MoSi₃C₄ (No. 156), neutral Si-site vacancy (site 3 of 3), 32 atoms per supercell, pure elements as reference by PET-MAD-S 1.6 (machine-learned potential) => E_f 5.4 eV